Computed values

Calculations on orthorhombic Ba2Zn3 (Cmce) with DFT (r2SCAN) yield a ρλ along the worst axis of 29.7 ×10⁻¹⁶ Ω m².
With DFT (r2SCAN), we obtain for tetragonal YNb2Ga2 (I4/mmm) an interband imaginary permittivity ε″ at 0.5 eV of 34, an interband imaginary permittivity ε″ at 0.75 eV of 21, an interband imaginary permittivity ε″ at 1 eV of 18, an interband imaginary permittivity ε″ at 1.25 eV of 20, an interband imaginary permittivity ε″ at 1.5 eV of 14 and an interband imaginary permittivity ε″ at 2 eV of 15.